When the exchange of a solute Re atom with a neighboring W vacancy in tungsten (Im-3m, No. 229) (2.74 Å jump with fractional vector 0.5, 0.5, 0.5) is calculated with RPBE + a wind-force scattering model (remark: the same calculation in r2SCAN missed its lab check; the calculated sign isn't robust; its sign is often wrong in transition metals), the electromigration wind-force coefficient K, Z*<sub>wind</sub> × ρ, with j parallel to the jump vector (negative = force in the direction of electron flow) is -22 uOhm cm.
We ran RPBE + a wind-force scattering model on the exchange of a solute Mo atom with a neighboring Ir vacancy in iridium (Fm-3m, No. 225) (2.72 Å jump with fractional vector 0, 0.5, 0.5) (remark: the same calculation in r2SCAN missed its lab check; not relaxed in its magnetic state; its sign is often wrong in transition metals) and found that its electromigration wind-force coefficient K, Z*<sub>wind</sub> × ρ, with j parallel to the jump vector (negative = force in the direction of electron flow) is 190 uOhm cm.
We ran RPBE + a wind-force scattering model on the jump of one solute Rh atom into a neighboring Au vacancy in Au (Fm-3m) (2.92 Å jump with fractional vector 0, 0.5, 0.5) (remark: the same calculation in r2SCAN missed its lab check; may depend on the cell's size) and found that its electromigration wind-force coefficient K, Z*<sub>wind</sub> × ρ, with j parallel to the jump vector (negative = force in the direction of electron flow) is -265 uOhm cm.
We ran RPBE + a wind-force scattering model on the exchange of a solute Cu atom with a neighboring Ru vacancy in ruthenium metal (P6<sub>3</sub>/mmc, No. 194) (2.7 Å jump with fractional vector 1, 1, 0) (remark: the same calculation in r2SCAN missed its lab check; the calculated sign isn't robust; its sign is often wrong in transition metals) and found that its electromigration wind-force coefficient K, Z*<sub>wind</sub> × ρ, with j parallel to the jump vector (negative = force in the direction of electron flow) is 3 uOhm cm.
When the exchange of a solute Ni atom with a neighboring Al vacancy in aluminum (Fm-3m, No. 225) (2.83 Å jump with fractional vector 0, 0.5, 0.5) is calculated with LAK + a wind-force scattering model (remark: the same calculation in r2SCAN missed its lab check), the electromigration wind-force coefficient K, Z*<sub>wind</sub> × ρ, with j parallel to the jump vector (negative = force in the direction of electron flow) is -269 uOhm cm.
We ran r2SCAN + a wind-force scattering model on the vacancy-mediated Si self-diffusion jump in titanium disilicide (Cmcm, No. 63) (2.51 Å jump with fractional vector 0.5, 0, 0.5, from the 4c Si site whose nearest neighbor is Si at 2.51 Å to an equivalent one) (remark: this method missed its lab check; the scattering model may not suit this case; its sign is often wrong in transition metals) and found that its electromigration wind-force coefficient K, Z*<sub>wind</sub> × ρ, with j parallel to the jump vector (negative = force in the direction of electron flow) is -147 uOhm cm, its K (= Z<sub>wind</sub>·ρ, j ∥ a, negative along the electron flow) is -198 uOhm cm and its wind effective valence multiplied by resistivity, K, for current flow parallel to c (negative sign for a wind force along the electron flow) is -96 uOhm cm.
We ran PBEsol + a wind-force scattering model on the vacancy-mediated Al self-diffusion jump in Al<sub>6</sub>Re (Cmcm, No. 63) (2.74 Å jump with fractional vector -0.36, 0, 0, from the 8g Al site to an equivalent one) (remark: the same calculation in r2SCAN missed its lab check; its sign is often wrong in transition metals) and found that its electromigration wind-force coefficient K, Z*<sub>wind</sub> × ρ, with j parallel to the jump vector (negative = force in the direction of electron flow) is 99 uOhm cm.
We ran PBEsol + a wind-force scattering model on the exchange of a solute Rh atom with a neighboring Nb vacancy in niobium metal (Im-3m, No. 229) (2.86 Å jump with fractional vector 0.5, 0.5, 0.5) (remark: the same calculation in r2SCAN missed its lab check; its sign is often wrong in transition metals) and found that its electromigration wind-force coefficient K, Z*<sub>wind</sub> × ρ, with j parallel to the jump vector (negative = force in the direction of electron flow) is 71 uOhm cm.
We ran RPBE + a wind-force scattering model on the vacancy-mediated Si self-diffusion jump in trinickel silicide (Pm-3m, No. 221) (3.46 Å jump with fractional vector 1, 0, 0) (remark: the same calculation in r2SCAN missed its lab check; may be far off, as the crystal has few carriers; not relaxed in its magnetic state; the calculated sign isn't robust; its sign is often wrong in transition metals) and found that its electromigration wind-force coefficient K, Z*<sub>wind</sub> × ρ, with j parallel to the jump vector (negative = force in the direction of electron flow) is 54 uOhm cm.
We ran PBEsol + a wind-force scattering model on the exchange of a solute V atom with a neighboring Rh vacancy in rhodium metal (Fm-3m, No. 225) (2.69 Å jump with fractional vector 0, 0.5, 0.5) (remark: the same calculation in r2SCAN missed its lab check; not relaxed in its magnetic state; its sign is often wrong in transition metals) and found that its electromigration wind-force coefficient K, Z*<sub>wind</sub> × ρ, with j parallel to the jump vector (negative = force in the direction of electron flow) is 120 uOhm cm.
When the vacancy-mediated Si self-diffusion jump in scandium monosilicide (Cmcm, No. 63) (2.43 Å jump with fractional vector 0, -0.16, -0.5) is calculated with r2SCAN + a wind-force scattering model (remark: this method missed its lab check; not relaxed in its magnetic state; its sign is often wrong in transition metals), the electromigration wind-force coefficient K, Z*<sub>wind</sub> × ρ, with j parallel to the jump vector (negative = force in the direction of electron flow) is 108 uOhm cm, the effective wind charge number times resistivity, K, current along the b axis (negative if the atom is pushed with the electrons) is 201 uOhm cm and the wind effective valence multiplied by resistivity, K, for current flow parallel to c (negative sign for a wind force along the electron flow) is 37 uOhm cm.
We ran PBEsol + a wind-force scattering model on the exchange of a solute Ge atom with a neighboring Mo vacancy in molybdenum (Im-3m, No. 229) (2.73 Å jump with fractional vector 0.5, 0.5, 0.5) (remark: the same calculation in r2SCAN missed its lab check; its sign is often wrong in transition metals) and found that its electromigration wind-force coefficient K, Z*<sub>wind</sub> × ρ, with j parallel to the jump vector (negative = force in the direction of electron flow) is 60 uOhm cm.
When the vacancy-mediated W self-diffusion jump in pentatungsten trisilicide (I4/mcm, No. 140) (2.87 Å jump with fractional vector 0.15, 0, -0.5, from the 16k W site to an equivalent one) is calculated with LAK + a wind-force scattering model (remark: the same calculation in r2SCAN missed its lab check; its sign is often wrong in transition metals), the electromigration wind-force coefficient K, Z*<sub>wind</sub> × ρ, with j parallel to the jump vector (negative = force in the direction of electron flow) is -262 uOhm cm.
When the exchange of a solute Ta atom with a neighboring Ag vacancy in elemental silver (Fm-3m, No. 225) (2.9 Å jump with fractional vector 0, 0.5, 0.5) is calculated with RPBE + a wind-force scattering model (remark: the same calculation in r2SCAN missed its lab check; not relaxed in its magnetic state), the electromigration wind-force coefficient K, Z*<sub>wind</sub> × ρ, with j parallel to the jump vector (negative = force in the direction of electron flow) is -979 uOhm cm.
We ran r2SCAN + a wind-force scattering model on the vacancy-mediated Si self-diffusion jump in lutetium monosilicide (Cmcm, No. 63) (3.75 Å jump with fractional vector 0, 0, -1) (remark: this method missed its lab check; its sign is often wrong in transition metals) and found that its electromigration wind-force coefficient K, Z*<sub>wind</sub> × ρ, with j parallel to the jump vector (negative = force in the direction of electron flow) is -141 uOhm cm.
We ran RPBE + a wind-force scattering model on the exchange of a solute V atom with a neighboring Ta vacancy in tantalum metal (Im-3m, No. 229) (2.86 Å jump with fractional vector 0.5, 0.5, 0.5) (remark: the same calculation in r2SCAN missed its lab check; not relaxed in its magnetic state; its sign is often wrong in transition metals) and found that its electromigration wind-force coefficient K, Z*<sub>wind</sub> × ρ, with j parallel to the jump vector (negative = force in the direction of electron flow) is 115 uOhm cm.
When the vacancy-mediated Si self-diffusion jump in zirconium disilicide (Cmcm, No. 63) (2.39 Å jump with fractional vector 0, -0.1, -0.5, from the 4c Si site whose nearest neighbor is Si at 2.39 Å to an equivalent one) is calculated with LAK + a wind-force scattering model (remark: the same calculation in r2SCAN missed its lab check; the calculated sign isn't robust; its sign is often wrong in transition metals), the electromigration wind-force coefficient K, Z*<sub>wind</sub> × ρ, with j parallel to the jump vector (negative = force in the direction of electron flow) is -14 uOhm cm.
We ran r2SCAN + a wind-force scattering model on the jump of one host Zr atom into a neighboring Zr vacancy in ZrAl (Cmcm) (3.36 Å jump with fractional vector 0.5, -0.18, 0.5) (remark: this method missed its lab check; its sign is often wrong in transition metals) and found that its electromigration wind-force coefficient K, Z*<sub>wind</sub> × ρ, with j parallel to the jump vector (negative = force in the direction of electron flow) is 154 uOhm cm, its K (= Z<sub>wind</sub>·ρ, j ∥ a, negative along the electron flow) is 227 uOhm cm, its effective wind charge number times resistivity, K, current along the b axis (negative if the atom is pushed with the electrons) is 34 uOhm cm and its wind effective valence multiplied by resistivity, K, for current flow parallel to c (negative sign for a wind force along the electron flow) is 211 uOhm cm.
We ran RPBE + a wind-force scattering model on the jump of one host Ni atom into a neighboring Ni vacancy in Ni2Si (Pnma) (2.54 Å jump with fractional vector -0.5, 0, -0.09, from the 4c Ni site whose nearest neighbor is Si at 2.32 Å to an equivalent one) (remark: the same calculation in r2SCAN missed its lab check; its sign is often wrong in transition metals) and found that its electromigration wind-force coefficient K, Z*<sub>wind</sub> × ρ, with j parallel to the jump vector (negative = force in the direction of electron flow) is -170 uOhm cm.
We ran LAK + a wind-force scattering model on the vacancy-mediated Si self-diffusion jump in tungsten disilicide (I4/mmm, No. 139) (2.58 Å jump with fractional vector 0, 0, 0.33) (remark: the same calculation in r2SCAN missed its lab check; the scattering model may not suit this case; its sign is often wrong in transition metals) and found that its electromigration wind-force coefficient K, Z*<sub>wind</sub> × ρ, with j parallel to the jump vector (negative = force in the direction of electron flow) is 59 uOhm cm.
When the vacancy-mediated Si self-diffusion jump in palladium monosilicide (Pnma, No. 62) (3.54 Å jump with fractional vector -0.5, 0, 0.36) is calculated with PBEsol + a wind-force scattering model (remark: the same calculation in r2SCAN missed its lab check; its sign is often wrong in transition metals), the electromigration wind-force coefficient K, Z*<sub>wind</sub> × ρ, with j parallel to the jump vector (negative = force in the direction of electron flow) is -92 uOhm cm.
We ran r2SCAN + a wind-force scattering model on the jump of one solute Rh atom into a neighboring Cu vacancy in Cu (Fm-3m) (2.53 Å jump with fractional vector 0, 0.5, 0.5) (remark: this method missed its lab check) and found that its electromigration wind-force coefficient K, Z*<sub>wind</sub> × ρ, with j parallel to the jump vector (negative = force in the direction of electron flow) is -347 uOhm cm.
When the vacancy-mediated Si self-diffusion jump in pentamolybdenum trisilicide (I4/mcm, No. 140) (3.79 Å jump with fractional vector -0.17, -0.33, 0.25, from the 8h Si site to the 4a Si site) is calculated with r2SCAN + a wind-force scattering model (remark: this method missed its lab check; its sign is often wrong in transition metals), the electromigration wind-force coefficient K, Z*<sub>wind</sub> × ρ, with j parallel to the jump vector (negative = force in the direction of electron flow) is 117 uOhm cm.
When the vacancy-mediated Cu self-diffusion jump in Cu<sub>2</sub>Al<sub>3</sub> (P-3m1, No. 164) (2.85 Å jump with fractional vector 0.33, 0.67, 0.32) is calculated with PBEsol + a wind-force scattering model (remark: the same calculation in r2SCAN missed its lab check; another atom leaves its site on the way; the jump passes through an intermediate minimum), the electromigration wind-force coefficient K, Z*<sub>wind</sub> × ρ, with j parallel to the jump vector (negative = force in the direction of electron flow) is -120 uOhm cm.
When the vacancy-mediated Al self-diffusion jump in CuAl (C2/m, No. 12) (2.85 Å jump with fractional vector 0.19, -0.5, 0.08, from the 4i Al site whose nearest neighbor is Cu at 2.43 Å to an equivalent one, cell with β = 125°) is calculated with r2SCAN + a wind-force scattering model (remark: this method missed its lab check), the electromigration wind-force coefficient K, Z*<sub>wind</sub> × ρ, with j parallel to the jump vector (negative = force in the direction of electron flow) is -87 uOhm cm.
We ran r2SCAN + a wind-force scattering model on the vacancy-mediated Ru self-diffusion jump in Ru<sub>2</sub>Si (Pnma, No. 62) (2.75 Å jump with fractional vector -0.35, 0, 0.28, from the 4c Ru site whose nearest neighbor is Si at 2.45 Å to the 4c Ru site whose nearest neighbor is Si at 2.44 Å) (remark: this method missed its lab check; may depend on the cell's size; its sign is often wrong in transition metals) and found that its electromigration wind-force coefficient K, Z*<sub>wind</sub> × ρ, with j parallel to the jump vector (negative = force in the direction of electron flow) is -75 uOhm cm, its K (= Z<sub>wind</sub>·ρ, j ∥ a, negative along the electron flow) is -93 uOhm cm and its wind effective valence multiplied by resistivity, K, for current flow parallel to c (negative sign for a wind force along the electron flow) is -61 uOhm cm.
When the jump of one host Al atom into a neighboring Al vacancy in HfAl (Cmcm) (2.62 Å jump with fractional vector 0, 0.14, 0.5) is calculated with r2SCAN + a wind-force scattering model (remark: this method missed its lab check; its sign is often wrong in transition metals), the electromigration wind-force coefficient K, Z*<sub>wind</sub> × ρ, with j parallel to the jump vector (negative = force in the direction of electron flow) is -85 uOhm cm, the effective wind charge number times resistivity, K, current along the b axis (negative if the atom is pushed with the electrons) is -48 uOhm cm and the wind effective valence multiplied by resistivity, K, for current flow parallel to c (negative sign for a wind force along the electron flow) is -104 uOhm cm.
We ran PBEsol + a wind-force scattering model on the jump of one host Hf atom into a neighboring Hf vacancy in Hf2Si (I4/mcm) (2.91 Å jump with fractional vector -0.31, 0.31, 0) (remark: the same calculation in r2SCAN missed its lab check; its sign is often wrong in transition metals) and found that its electromigration wind-force coefficient K, Z*<sub>wind</sub> × ρ, with j parallel to the jump vector (negative = force in the direction of electron flow) is 301 uOhm cm.
We ran r2SCAN + a wind-force scattering model on the vacancy-mediated Al self-diffusion jump in Zr<sub>4</sub>Al<sub>3</sub> (P6/mmm, No. 191) (2.72 Å jump with fractional vector 0.5, 0.5, 0) (remark: this method missed its lab check; its sign is often wrong in transition metals) and found that its electromigration wind-force coefficient K, Z*<sub>wind</sub> × ρ, with j parallel to the jump vector (negative = force in the direction of electron flow) is 29 uOhm cm.